compound  system  method  remark  ²⁹Si isotropic hf coupling (Axx + Ayy + Azz)/3 [MHz]  axial spin-dipolar term b of the ²⁹Si A-tensor (A∥ = a_iso + 2b) [MHz]
Si-I  substitutional cobalt (CoSi), charge -1, spin 1, about Cs symmetry, nucleus: Si with 4 Si at 2.33 to 2.36 Å, 3.89 Å from the atom with the most spin, mean of 4 alike  DD-PBE0 on HSE06 geometries  the isotropic part lacks core polarization  -8.25  -1.24